{"compound": "Al impurity at the fcc Rh Σ9 (114)[1-10] symmetric tilt GB", "system": "0.82 solutes per nm² of boundary", "method": "GGA-PBEsol", "remark": "the same calculation in r2SCAN missed its lab check", "strongest-binding-site segregation energy, relative to the most stable site in bulk Rh (negative if bound) [eV]": -0.19}